{"compound": "In₄Au₆Pd₅Cu", "space_group": "Fmmm", "method": "BLYP", "remark": "doubtful: it includes the strain energy of another functional's geometry", "energy of mixing from Pd3Au3In2 and Cu3Au3In2 in the Pmmm structure [meV/atom]": 0.081}